Task: estimate the PBE+U result for Ag2MnO10V3 (Pm, #6).
Answer: ΔE_f -1.83 eV atom⁻¹

Task: estimate the DFT (PBE) result for GaNiSiTb (I41/amd, #141).
Answer: ΔE_f -0.71 eV atom⁻¹

Q: What does MACE-MPA-0+D3(BJ) (machine-learned potential) give for beta-magnesium diphosphate?
A: The ΔE_f is -2.78 eV atom⁻¹.

Task: estimate the vdW-DF-C09 result for cubic IrO3Sr.
Answer: ΔE_f -1.90 eV atom⁻¹

Task: estimate the PBE+U result for KNdVO4 (Pbcm).
Answer: ΔE_f -2.92 eV atom⁻¹

Q: What does PBE+U give for Sr3NdV2O9 (P63/mmc)?
A: The ΔE_f is -3.01 eV atom⁻¹.

Q: What does rVV10 give for ordered Sn2.5Ge0.5C2 (P3m1, #156)?
A: The ΔE_f is 0.76 eV atom⁻¹.

Task: estimate the DFT (PBE) result for TiW5N6 (P-31m).
Answer: ΔE_f -0.43 eV atom⁻¹

Task: estimate the PW91 result for VPb3 (Pm-3n).
Answer: ΔE_f 0.46 eV atom⁻¹

Q: What does SevenNet-l3i5 (machine-learned potential) give for a nanosheet of HfSe2SnTe2?
A: The ΔE_f is -0.64 eV atom⁻¹.

Task: estimate the DFT (PBE) result for ordered In0.25Al0.75N (P3m1, #156).
Answer: ΔE_f -0.94 eV atom⁻¹

Task: estimate the RPBE+D3 result for Bi2Te2S (R3m).
Answer: ΔE_f -0.28 eV atom⁻¹

Q: What does DFT (PBEsol) give for CdPbS2 (P3m1, #156)?
A: The ΔE_f is -0.43 eV atom⁻¹.

Q: What does DFT (PBE) give for Al6As8BGa (P-42m, #111)?
A: The ΔE_f is -0.35 eV atom⁻¹.

Task: estimate the DFT-LDA result for ordered Ta1.5Nb1.5Pb (R32, #155) (remark: doubtful: it includes the strain energy of another functional's geometry).
Answer: ΔE_f 0.12 eV atom⁻¹

Q: What does SevenNet-l3i5 (machine-learned potential) give for CClLa2 (R-3m, #166)?
A: The ΔE_f is -1.10 eV atom⁻¹.

Q: What does PET-MAD-S 1.6 (machine-learned potential) give for In5GaN5Sb (P3m1)?
A: The ΔE_f is -0.10 eV atom⁻¹.

Task: estimate the optB88-vdW result for Zn6SSe5 (R3).
Answer: ΔE_f -0.74 eV atom⁻¹

Task: estimate the MACE-MPA-0 (machine-learned potential) result for ordered Mg0.25Cd0.25Zn0.5O (Cm, #8).
Answer: ΔE_f -1.74 eV atom⁻¹

Q: What does r2SCAN meta-GGA give for GeHf2O6 (C222, #21) (remark: doubtful: it includes the strain energy of another functional's geometry)?
A: The ΔE_f is -2.92 eV atom⁻¹.

Q: What does optB88-vdW give for ordered Hf0.5Ti0.5NbN2 (Pmm2, #25) (remark: doubtful: it includes the strain energy of another functional's geometry)?
A: The ΔE_f is -1.59 eV atom⁻¹.

Task: estimate the DFT (PBE) result for O3TiY (P63/mmc, #194).
Answer: ΔE_f -3.20 eV atom⁻¹

Task: estimate the DFT (PBEsol) result for GaBSb2 (R3m).
Answer: ΔE_f 0.29 eV atom⁻¹

Task: estimate the DFT (PBE) result for lanthanum metaborate (C2, #5).
Answer: ΔE_f -2.73 eV atom⁻¹

Q: What does r2SCAN meta-GGA give for ordered CdSe0.875Te0.125 (C2/m, #12)?
A: The ΔE_f is -0.60 eV atom⁻¹.

Task: estimate the PBE+U result for C2ErGd2Rh13 (P6/mmm, #191).
Answer: ΔE_f -0.27 eV atom⁻¹

Q: What does DFT-LDA give for O8Si3Zr (P3, #143) (remark: doubtful: it includes the strain energy of another functional's geometry)?
A: The ΔE_f is -3.11 eV atom⁻¹.

Task: estimate the r2SCAN meta-GGA result for N2OTi2 (I4/mmm, #139).
Answer: ΔE_f -2.21 eV atom⁻¹

Q: What does TPSS give for Ag2CuIn3Sn2 (Pm, #6) (remark: doubtful: it includes the strain energy of another functional's geometry)?
A: The ΔE_f is 0.06 eV atom⁻¹.

Task: estimate the SevenNet-0 (machine-learned potential) result for ordered SrZr0.5Ti0.5O3 (P4/mbm, #127).
Answer: ΔE_f -3.22 eV atom⁻¹

Q: What does DFT (PBEsol) give for Co3Mn (P63/mmc, #194) (remark: doubtful: the run may have ended in a false, metastable or unconverged electronic or spin state)?
A: The ΔE_f is 0.07 eV atom⁻¹.

Task: estimate the revPBE+D3(BJ) result for In2GaSb2Bi (Cm).
Answer: ΔE_f 0.01 eV atom⁻¹